compound, space group, system, functional, result
LaNiO4, "P-1, #2", -, PBEsol+DMFT, largest persistent d-electron local moment in the paramagnet 1.053 μ_B; max. instantaneous d moment 1.362 μ_B
Fe3Mn2Ni2, "I4mm, #107", -, PBEsol+DMFT, largest persistent d-electron local moment in the paramagnet 1.592 μ_B; max. instantaneous d moment 2.296 μ_B; mass enhancement m*/m 2.394
theta-TaN, P-6m2, +4.5% shear strain between [1-100] and [11-20], r²SCAN, average nearest-neighbor distance 2.204 Å; shortest center-to-vertex distance in the Ta coordination polyhedron 2.204 Å; largest Ta–ligand distance in the first coordination shell 2.248 Å
AgBa2O6Sb, "I4/m, #87", +1.2% strain applied along the [001] axis, HSE06, calculated band gap 2.14 eV